At the DFT (PBEsol) level, Zn₂SeTe (P3m1, #156) shows an elastic stiffness constant C13 of 32.43 GPa, an elastic stiffness constant C33 of 110.4 GPa, an elastic stiffness constant C44 of 20.82 GPa, a Poisson's ratio (Hill) of 0.305, a longitudinal sound velocity vl (polycrystalline) of 4.013 km/s and a S-wave velocity of the polycrystalline material of 2.124 km/s.
According to DFT (PBEsol), Hf2SnN (R-3m) has an elastic stiffness constant C13 of 107.7 GPa, an elastic stiffness constant C33 of 249.2 GPa, an elastic stiffness constant C44 of 26.21 GPa, a Poisson's ratio (Hill) of 0.361, a longitudinal sound velocity vl (polycrystalline) of 4.208 km/s and a S-wave velocity of the polycrystalline material of 1.965 km/s.
According to DFT (PBEsol), the lithium beryllium phosphide LiBeP (P6₃/mmc, #194) has an elastic stiffness constant C13 of 15.98 GPa, an elastic stiffness constant C33 of 49.20 GPa, an elastic stiffness constant C44 of 27.22 GPa, a Poisson's ratio (Hill) of 0.185, a longitudinal sound velocity vl (polycrystalline) of 7.911 km/s and a S-wave velocity of the polycrystalline material of 4.918 km/s.
According to DFT (PBEsol), B₂NP (I-42d, #122) has an elastic stiffness constant C13 of 125.5 GPa, an elastic stiffness constant C33 of 462.1 GPa, an elastic stiffness constant C44 of 258.0 GPa, a Poisson's ratio (Hill) of 0.146, a hardness (Vickers, empirical estimate) of 33.96 GPa and a longitudinal sound velocity vl (polycrystalline) of 12.91 km/s.
At the DFT (PBEsol) level, the calcium nickel manganese germanide CaNiMnGe₂ (I-4m2, #119) shows an elastic stiffness constant C13 of 68.99 GPa, an elastic stiffness constant C33 of 157.7 GPa, an elastic stiffness constant C44 of 56.75 GPa, a largest atomic spin magnetic moment of 2.397 μB, a Poisson's ratio (Hill) of 0.268 and a longitudinal sound velocity vl (polycrystalline) of 4.866 km/s.
At the DFT (LDA) level, CaCu2SiS4 (I-42m) shows an elastic stiffness constant C13 of 69.40 GPa, an elastic stiffness constant C33 of 66.78 GPa, an elastic stiffness constant C44 of 22.36 GPa, a Poisson's ratio (Hill) of 0.401, a longitudinal sound velocity vl (polycrystalline) of 5.193 km/s and a S-wave velocity of the polycrystalline material of 2.114 km/s.
At the DFT (PBEsol) level, the gold rhodium sulfide AuRhS₂ (R-3m, #166) shows an elastic stiffness constant C13 of 104.3 GPa, an elastic stiffness constant C33 of 335.1 GPa, an elastic stiffness constant C44 of 20.28 GPa, a Poisson's ratio (Hill) of 0.369, a longitudinal sound velocity vl (polycrystalline) of 4.535 km/s and a S-wave velocity of the polycrystalline material of 2.064 km/s.
At the DFT (PBEsol) level, the Mg-Ga compound MgGa₂ (P6/mmm, #191) shows an elastic stiffness constant C13 of 45.44 GPa, an elastic stiffness constant C33 of 62.61 GPa, an elastic stiffness constant C44 of 14.26 GPa, a Poisson's ratio (Hill) of 0.403, a longitudinal sound velocity vl (polycrystalline) of 3.768 km/s and a S-wave velocity of the polycrystalline material of 1.522 km/s.